Computed values

compound & symmetry & case & functional & remark & result \\
\hline
isolated Al adatom on the clean (010) surface of NiSi (space group Pnma, shortest axis b) & - & - & RPBE & the same calculation in r2SCAN+rVV10 missed its lab check on barriers; probably depends on the cell's size; the thin slab distorts; the surface is metastable, as it has a lower form & E$_{a}$ for hopping along the second-fastest diffusion direction 1.269 eV \\
amorphous indium gallium zinc oxide with an atomic ratio of In:Ga:Zn = 1:1:2 & - & O atom (bonded to 2 In and 2 Zn; 2.92 Å from the defect) at interstitial H (charge -1; as a hydroxyl; nearest metals Zn at 2.4 Å, Zn at 2.4 Å, Zn at 2.5 Å, Ga at 2.8 Å and In at 3.0 Å) & r2SCAN & not checked against measurements; a learned potential made the glass; it may ionize in a larger cell; metals trap two of the electrons, and in HSE06 such forms are almost never as stable as charge +1; without the cell's charged background, about 0.2 eV higher per unit of positive charge; with the core hole its sign may differ & O 1s binding energy shift in the initial-state approximation, relative to the O mean in the pristine film 0.04 eV; defect-induced initial-state shift in the O 1s binding energy of the same atom -0.25 eV \\
parallel bilayer of BN in Ab Ab stacking & - & under +2% biaxial strain, stacking listed bottom to top, anions in uppercase & LDA & not checked against measurements & energy relative to Ab Bc stacking 28.68 meV per unit cell; interlayer separation measured between the facing planes of atoms 3.602 Å \\
complex of Zr_W and a nearby H adatom in unsupported monolayer 2H-WSe$_{2}$ & - & - & rev-vdW-DF2 & - & ground-state charge for electron chemical potential at midgap -1 e \\
adsorbed AlF$_{2}$I on Al/Ni-terminated NiAl(110) & - & - & rev-vdW-DF2 & this method missed its lab check on binding energies; a bond is so stretched that an adsorbate may be little more than its pieces & adsorption Gibbs free energy ΔG$_{ads}$(T, p) at T = 200 °C and p = 10 Pa, harmonic approximation -0.77 eV; adsorption Gibbs free energy ΔG$_{ads}$(T, p) at T = 300 °C and p = 10 Pa, harmonic approximation -0.51 eV; adsorption Gibbs free energy ΔG$_{ads}$(T, p) at T = 400 °C and p = 10 Pa, harmonic approximation -0.25 eV \\
a-SiN:H ([H] = 20 at.%, cell composition Si$_{44}$N$_{62}$H$_{26}$) & - & one CO molecule, at the transition state in the bottleneck of one simulation cell, centered 1.66 Å from the nearest atom of the unperturbed glass, shortest contact C···H 2.24 Å & r2SCAN+rVV10 & the glass is a bond-switching model; bonds of the glass change; for the intact gas, which may also react with the glass; the gas reacts beyond the saddle & q$_{Bader}$(molecule) -0.20 e; internuclear distance of the molecule's bond 1.157 Å; largest single-atom displacement of the glass network 0.88 Å; strain energy E$_{strain}$ of the host glass 1.07 eV \\
AlH$_{3}$Br(a) → AlH$_{2}$Br(a) + H(a) on the Mo(110) facet & - & - & harmonic transition-state theory on optB88-vdW//rev-vdW-DF2 & the same calculation in rev-vdW-DF2 missed its lab check on barriers & log10 of the site-normalized backward rate constant in s⁻¹ at unit coverages, 300 °C 11.2 \\
conversion of surface-bound cyclo[C(CHCH)CCHCHCH] to cyclo[C(CCH)CCHCHCH] by O adatoms, with OH* as co-product, on Rh(211) & - & - & rev-vdW-DF2 & this method missed its lab check & activation barrier with respect to the separately adsorbed reactants 1.36 eV \\
reaction MoBr* → Mo* + Br* on Si-terminated tetragonal MoSi2(112) precovered with 7.3 Si per nm² & - & supercell area of 1.24 nm² & RPBE//rev-vdW-DF2 & this method puts whole depositions too far uphill; the surface itself rearranges; the layer rearranges into a lower form than its reference; the search may have missed a lower arrangement of the layer & reaction energy relative to isolated adsorbed species, without coadsorbate interactions 0.04 eV \\
antipolar orthorhombic Pbca HfO$_{2}$ with a calcium cation fraction of 3.12% and a compensating oxygen-vacancy concentration of 1.56% of O sites & - & 0% biaxial strain relative to the polar phase's (001) plane, lowest-energy orientation for this phase, one Hf$_{31}$CaO$_{63}$ SQS cell & PBEsol & not checked against measurements & energy referenced to the polar Pca21 film -13.6 meV per formula unit \\
HfRuSi & #189 & r2SCAN-optimized geometry & r2SCAN & - & v$_{F}$ (Fermi-surface average) 5.40 ×10⁵ m/s \\
the reaction CH3Cl* → CH3* + Cl* on N/Ti-terminated TiN(100) & - & - & harmonic transition-state theory on rev-vdW-DF2 & this method missed its lab check on barriers; a structure isn't fully relaxed & 200 °C forward rate constant, log10(k/s⁻¹) 10.1; 300 °C forward rate constant, log10(k/s⁻¹) 10.8; 400 °C forward rate constant, log10(k/s⁻¹) 11.3; log10 of the site-normalized backward rate constant in s⁻¹ at unit coverages, 300 °C -2.5; common logarithm of the reaction probability per molecule striking the surface from the gas at 300 °C -0.7 \\
amorphous InGaZnO$_{4}$ (a-InGaZnO$_{4}$) & - & O atom (neighbours Ga at 1.91 Å (which has 5 O), In at 2.11 Å (5 O), In at 2.15 Å (6 O); 2.41 Å from the defect) at an O vacancy (charge 0; the missing O was bonded to 1 In and 3 Ga; nearest metals Ga at 1.8 Å, Ga at 2.3 Å, Ga at 2.3 Å, In at 2.4 Å and Ga at 3.6 Å), broadening of 1 eV, energy axis shifted so the ZnO peak matches experiment & r2SCAN with a full core hole & not checked against measurements; a learned potential made the glass; it may ionize in a larger cell & cross section at the 1st of 5 maxima in the O K-edge NEXAFS spectrum 0.96 Mb; peak absorption cross section at the oxygen K edge (2nd peak out of 5) 0.81 Mb; peak absorption cross section σ$_{peak}$ at the oxygen K edge (3rd peak out of 5) 0.74 Mb; peak absorption cross section σ$_{peak}$ at the oxygen K edge (4th peak out of 5) 0.58 Mb; peak absorption cross section σ$_{peak}$ at the oxygen K edge (5th peak out of 5) 0.36 Mb \\
4H-silicon carbide & - & carbon interstitial, 4H polytype, charge +1, spin 1/2, about C1 symmetry, nucleus: Si with 4 C at 1.82 to 1.87 Å, 1.82 Å from the atom with the most spin & PBEsol on HSE06 geometries & - & ∫(ρ↑ − ρ↓) dV over the atom's Voronoi cell 0.028 electrons \\
gas-phase dissociation GeMe3(OtBu)⁺ → GeMe3⁺ + OtBu & - & - & ωB97M-V//ωB97X-D3(BJ) & not checked against measurements & E$_{diss}$ at 0 K 1.68 eV \\
ordered Hf$_{0.5}$Zr$_{0.5}$O$_{2}$ & #7 & aluminum incorporated on the hafnium sublattice, polar orthorhombic phase, Hf and Zr in alternate (001) planes, charge 0, spin 1/2, about C1 symmetry, nucleus: Hf with 7 O at 2.01 to 2.44 Å, 2.44 Å from the atom with the most spin & PBEsol on HSE06 geometries & a lower, rearranged state exists & ∫(ρ↑ − ρ↓) dV over the atom's Voronoi cell -0.007 electrons \\
gaseous AlMe(O2CH) & - & name: (formato)(methyl)aluminium & PBE0-D3(BJ)//ωB97X-D3(BJ) & not checked against measurements & first vertical ionization energy 7.43 eV; adiabatic ionization energy (AIE) 6.39 eV; vertical first electron affinity 0.49 eV; EA (adiabatic, to the rearranged anion) 1.03 eV; VDE of the rearranged anion 2.00 eV \\
bare monoclinic HfO$_{2}$(-111) slab & - & one impact of a neutral 35 eV Ar atom, incident along the normal, aimed at a point 0.1 Å from the highest atom, which is O, on a line that passes 0.10 Å from O at the top and 1.82 Å from Hf 0.9 Å below the top, slab at 0 K & PBEsol on r2SCAN geometries & not checked against measurements; one trajectory, not a mean & net energy change of the relaxed slab plus any departed species at rest, relative to the pristine slab and the free projectile 1.30 eV \\
antimony-doped wurtzite AlN (33.3% of cation sites) & - & zero stress, single Al$_{32}$Sb$_{16}$N$_{48}$ SQS, monodomain state & LDA & the same calculation in r2SCAN+rVV10 missed its lab check; the gap is narrow, which makes responses unsure & piezoelectric coefficient d$_{31}$ -0.7 pm/V; piezoelectric coefficient d$_{15}$ 0.9 pm/V \\
gaseous N,N'-dimethylacetamidine (HMe-amd) & - & C atom (bonded to 2 N and C), single molecule in vacuum & RPBE ΔSCF on r2SCAN+rVV10 geometries & - & E$_{B}$(C 1s) (E$_{vac}$ = 0, calibrated to one experimental line) 291.86 eV; carbon 1s core-electron binding energy shift (ΔCEBE) from C bonded to 4 H in gaseous CH$_{4}$ 1.02 eV \\
a free-standing (100) film of 6 cation layers cut from antipolar orthorhombic (Pbca) ZrO2 & - & indexed on a 10.1 × 5.3 × 5.1 Å cell, with 4 H2O taken up on each face per 27 Å² cell & r2SCAN+rVV10 & not checked against measurements; some molecules are loosely bound and turn easily; sensitive to the arrangement of H & unsigned vacuum potential jump ΔV$_{vac}$ between opposite faces 0.01 eV; ionisation potential shift relative to the clean slab (measured from the bulk valence band maximum, averaged over the two faces) 0.17 eV \\
titanium carbide & #225 & silicon incorporated on the carbon sublattice & r2SCAN & not checked against measurements & dissolution energy of Si with bulk Si and diamond as reference states 3.59 eV \\
(2×2)-O/Ru(0001) (0.25 ML, hcp hollow) & - & Cl atom (bonded to 3 Ru of the surface) of the adsorbed product of the step TiCl4 → TiCl3* + Cl*, areal coverage of 0.99 per square nanometer & r2SCAN ΔSCF on r2SCAN+rVV10 geometries & not checked against measurements; the product may have lower forms & Cl 2p3/2 core-level shift (CLS) from Cl bound to Ti in gas-phase TiCl$_{4}$ after conversion to the vacuum scale by adding the adsorbate-free surface's work function -2.23 eV; initial-state component of the Cl 2p3/2 binding energy shift with respect to Cl bound to Ti in gaseous TiCl$_{4}$, vacuum-referenced by adding the adsorbate-free surface's work function 0.67 eV; final-state effect on the Cl 2p3/2 core-electron binding energy shift from Cl bonded to Ti in gaseous TiCl$_{4}$, with energy scales aligned by adding the adsorbate-free surface's work function -2.90 eV \\
wurtzite AlN co-doped with Zn (12.5% of cation sites) and Mo (4.17% of cation sites) & - & zero pressure, one Al$_{40}$Zn$_{6}$Mo$_{2}$N$_{48}$ SQS & HSE06 & this method missed its lab check & computed energy band gap (counting any defect levels) 1.64 eV \\
cubic boron phosphide & - & chromium incorporated on the boron sublattice, neutral charge state, spin magnetic moment 3 μ$_{B}$ & PBEsol (partly with r2SCAN force constants) + T-matrix and Boltzmann transport & the same calculation in r2SCAN missed its lab check; leaves out scattering by the defect's spin or reorientation; rough, as its electronic state depends on the k-points; sensitive to a small gap between the defect's levels & defect concentration at which κ$_{latt}$(300 K) is 10% below its defect-free value 7.6e+17 per cm³; defect concentration at which κ$_{latt}$(300 K) is 50% below its defect-free value 1.2e+19 per cm³ \\
(0001) surface of rhenium carrying 5.7 Cl per nm² on the terrace & - & etch step *ReCl2 + *Cl → ReCl3(g) (the Re is an adatom, and takes Cl from the terrace), 1.05 nm² supercell & rev-vdW-DF2//r2SCAN+rVV10 & not checked against measurements; the open-shell product is less sure & ΔE$_{rxn}$ (to separated products) 5.50 eV; desorption energy of the volatile product 4.88 eV; desorption energy of the gaseous product from its lowest adsorbed form found 5.12 eV \\
amorphous SiO$_{2}$ with 4.1 OH/nm² & - & dimethylbis(methylcyclopentadienyl)hafnium adsorbed on a full inhibitor layer of (dimethylamino)trimethylsilane (bound by SiMe3(NMe2) + H* → SiC3H9* + C2H7N; 2.8 per nm²), less one molecule per cell,, surface cell area 1.45 nm² & r2SCAN+rVV10 & not checked against measurements; one patch of a glass that a learned potential made; the slab has a lower form & adsorption energy of the intact molecule, negative when bound -0.83 eV \\
(110) In$_{0.5}$Ga$_{0.5}$As capped with Al$_{2}$O$_{3}$ & - & mean line of the regular Al atoms inside the amorphous Al2O3 in a stack & PBEsol ΔSCF on HSE06 geometries & one small model of the interface; the alloy is an ordered stand-in & E$_{VBM}$(In$_{0.5}$Ga$_{0.5}$As) − E$_{CL}$(Al 2p), calibrated to one measured line 75.74 eV \\
aqueous cleavage of the Si-F bond of SiF3-F by HO2⁻ (keeping its O-O bond) & - & extra explicit waters: 3, etchant: 1 M, mechanism: associative & LC-ωPBE-D3(BJ)/SMD//B3LYP-D4 & this method missed its lab check & complexation free energy at 25 °C (reactant complex minus separated reactants) 19.6 kJ/mol; relative Gibbs energy of intermediate 1 (adduct, 25 °C, separated reactants = 0) -84.4 kJ/mol; Gibbs free energy of TS2 (Si–O bond formation) relative to the separated reactants at 25 °C -64.0 kJ/mol; Gibbs free energy of the second intermediate (adduct) relative to the separated reactants at 25 °C -84.6 kJ/mol; ΔG(TS3, 3 H transfers) vs. separated reactants at 25 °C -61.8 kJ/mol; ΔG(INT3, adduct) vs. separated reactants at 25 °C -81.9 kJ/mol \\
bare (110) face of RuAl & - & surface Ru atom (bonded to 6 Al and 4 Ru, and to S of the adsorbate; 0.1 Å above the adsorbate-free surface's top heavy atom; one of 2 alike) beside adsorbed atomic S, areal coverage of 1.00 per square nanometer & r2SCAN ΔSCF on r2SCAN+rVV10 geometries & its lab check passed, but had no case like this; its calibration, in a metal, may not carry over & binding energy E$_{b}$ of the ruthenium 3d5/2 level with respect to the Fermi energy after calibration to one experimental line 278.99 eV \\
amorphous TiO$_{2}$ with 4.1 OH/nm² & - & reaction [C4H9S]* + Ti(NMe2)4 → NMe2* + [C4H9S]Ti(NMe2)3 (Ti(NMe2)4 = tetrakis(dimethylamido)titanium) at a full inhibitor layer of butanethiol (bound by BuSH + OH* → C4H9S* + H2O; 2.7 per nm²), surface cell area 1.46 nm² & r2SCAN+rVV10 & not checked against measurements; one patch of a glass that a learned potential made & reaction energy from the separated reactants to the separated products 0.23 eV \\
solid In(C7H14NOS)3 (C7H14NOS has SMILES CC(C)N(C(=O)[S-])C(C)C) & - & molecular crystal, space group P-1, 2 formula units per primitive cell & PBE0-D4//rev-vdW-DF2 & the same calculation in rev-vdW-DF2 missed its lab check on differences between like compounds; melting and decomposition are ignored; this method overstates metal-organics' vapor pressures, on average over tenfold; a very soft mode may overstate the entropy and pressure & log10 of the vapor pressure in Pa at 25 °C -6.8; log10 of the vapor pressure in Pa at 200 °C 3.6; log10 of the vapor pressure in Pa at 250 °C 5.3; log10 of the vapor pressure in Pa at 300 °C 6.6; solid–vapour equilibrium temperature at 1 Torr 436 K \\